Simulation summary

S on As's site in zinc-blende AlAs in F-43m (charge +1, no free-carrier scattering, 1e20 defects/cm³) was studied in PBEsol (partly with r2SCAN force constants) + T-matrix and Boltzmann transport (remark: the same calculation in r2SCAN missed its lab check on dopants that give free carriers; the defect's scattering is probably a little low), where its reduction in lattice thermal conductivity at 300 K equals 30 % and its thermal resistivity increment ΔW (300 K) equals 6.2 m K/kW.